{"formula": "ReHF₅···AlH₂F product complex formed by gas-phase ligand exchange between ReF₆ and AlH₃", "case": "2S+1 = 2", "xc": "ωB97X-D3(BJ)", "Re-F distance (bond that the reaction breaks) [Å]": 2.10, "Re-F Mayer bond order (bond that the reaction breaks)": 0.44, "Al-H distance (bond that the reaction breaks) [Å]": 3.73, "Al-H Mayer bond order (bond that the reaction breaks)": 0.00, "Re-H distance (bond that the reaction forms) [Å]": 1.61, "Re-H Mayer bond order (bond that the reaction forms)": 0.94}